BaAl2GeS6 [P1], holes
functional: r²SCAN with spin–orbit coupling
S (300 K, doping 1e+18 cm⁻³): 656 uV/K
S (300 K, doping 1e+19 cm⁻³): 459 uV/K
S (300 K, doping 1e+20 cm⁻³): 270 uV/K
S (300 K, doping 1e+21 cm⁻³): 114 uV/K

MgO6PtTe [P42nm, no. 102], at T = 600 K
functional: r2SCAN meta-GGA
median mean free path of heat-carrying phonons: 49 nm
median phonon group velocity (heat-carrying modes): 3.6 km s⁻¹
κ-weighted median phonon relaxation time: 11 ps

LaRu2PN [Cmcm]
functional: r2SCAN meta-GGA
energy below which phonons contribute half of the electrical resistivity at 77 K: 12 meV

Ba6PdS5 [C2/m], at 300 K
functional: r²SCAN+rVV10
median mean free path of heat-carrying phonons: 76 nm
median phonon group velocity (heat-carrying modes): 1.9 km s⁻¹
κ-weighted median phonon relaxation time: 37 ps

Br5Rb3Zn [Pnma, no. 62]
functional: r²SCAN+rVV10
rms atomic displacement of rubidium per Cartesian direction at 298 K: 0.178 Å
rms atomic displacement of zinc per Cartesian direction at 298 K: 0.150 Å
rms atomic displacement of bromine per Cartesian direction at 298 K: 0.184 Å

lithium hydrogen fluoride [R-3m, no. 166]
functional: r2SCAN meta-GGA
cell volume per atom: 8.3 Å^3/atom

CsKNaSb [P-3m1, no. 164]
functional: r²SCAN+rVV10
Cs c-axis RMS displacement at 298 K: 0.158 Å
rms thermal displacement of Cs atoms normal to the c axis at 298 K: 0.175 Å
K c-axis RMS displacement at 298 K: 0.164 Å
rms thermal displacement of K atoms normal to the c axis at 298 K: 0.177 Å
Na c-axis RMS displacement at 298 K: 0.209 Å
rms thermal displacement of Na atoms normal to the c axis at 298 K: 0.160 Å

ordered Mg0.5Zn0.5F2 [Pnc2, no. 30]
functional: r2SCAN meta-GGA
second-order elastic constant C11: 174 GPa
second-order elastic constant C12: 86.0 GPa
second-order elastic constant C13: 71.9 GPa
second-order elastic constant C22: 135 GPa
second-order elastic constant C23: 88.7 GPa
second-order elastic constant C33: 158 GPa